DFT results

With optB86b-vdW, we obtain for SbCl5 [#194] a ρ of 2.66 g cm⁻³ and an energy relative to competing phases of 34 meV atom⁻¹.